## Al2HfZn (space group P4/mmm), copper-for-zinc substitution, sublattice concentration 1/8
GGA-PBEsol results
N(E) within ~0.4 eV of EF: 0.267 states/eV per atom

## NTi3 (space group P6_322), neutral titanium self-interstitial, simulation box of 24 atoms
GGA-PBEsol results
N(E) within ~0.4 eV of EF: 0.805 states/eV per atom

## Ba2Pd6BSb (space group C2/m), neutral B-on-Pd antisite, 30-atom cell
GGA-PBEsol results
N(E) within ~0.4 eV of EF: 0.475 states/eV per atom

## MgSc2Sn2 (space group P4/mbm), neutral Sc-on-Sn antisite, 30-atom cell
GGA-PBEsol results
N(E) within ~0.4 eV of EF: 0.670 states/eV per atom

## CoY2Zn (space group Fm-3m), neutral zinc-on-yttrium antisite, simulation box of 32 atoms
r²SCAN results
N(E) within ~0.4 eV of EF: 0.628 states/eV per atom
spin polarisation in the vicinity of the Fermi level: -1.34 %
total spin magnetic moment of the cell: 5.256 μB
largest atomic spin magnetic moment: 1.578 μB

## Al4CoCu2 (space group C2/m), gold-for-copper substitution, sublattice concentration 1/10
GGA-PBEsol results
N(E) within ~0.4 eV of EF: 0.550 states/eV per atom

## Sc3FeSi3 (space group C2/m), Ni substituting for Fe, 1 in 6
GGA-PBEsol results
N(E) within ~0.4 eV of EF: 0.634 states/eV per atom

## Hf4AuZn3 (space group Pmm2), Ti substituting for Hf (next to 2 Au, 6 Hf and 5 Zn), 1 in 16
r²SCAN results
N(E) within ~0.4 eV of EF: 0.793 states/eV per atom

## CoHf6Zn2 (space group P-62m)
MN15-L results
N(E) within ~0.4 eV of EF: 1.090 states/eV per atom

## As2CaCu6 (space group P4/mmm), neutral arsenic-on-copper antisite (12-fold site), simulation box of 36 atoms
r2SCAN+D4 results
N(E) within ~0.4 eV of EF: 0.288 states/eV per atom

## Fe2GaNi (space group P4/mmm), platinum-for-nickel substitution, x_Pt = 25%
HSE results
N(E) within ~0.4 eV of EF: 0.331 states/eV per atom
spin polarisation in the vicinity of the Fermi level: -27.80 %
total spin magnetic moment of the cell: 25.04 μB
largest atomic spin magnetic moment: 3.200 μB

## Au8Pd3 (space group C2/m), neutral gold self-interstitial, simulation box of 33 atoms
GGA-PBEsol results
N(E) within ~0.4 eV of EF: 0.352 states/eV per atom

## Al6BaRh (space group P4/mmm)
r2SCAN+rVV10 results
N(E) within ~0.4 eV of EF: 0.363 states/eV per atom

## Au2BaGaMg (space group I-4m2), neutral magnesium-on-gold antisite, simulation box of 25 atoms
r2SCAN+D3(BJ) results
N(E) within ~0.4 eV of EF: 0.523 states/eV per atom

## Ba2PtCuSb2 (space group P-6m2), Ge substituting for Sb (next to 3 Pt), 1 in 8
GGA-PBEsol results
N(E) within ~0.4 eV of EF: 0.387 states/eV per atom

## GaNi2Ti (space group P4/mmm), neutral gallium-on-nickel antisite, simulation box of 32 atoms
r²SCAN results
N(E) within ~0.4 eV of EF: 0.643 states/eV per atom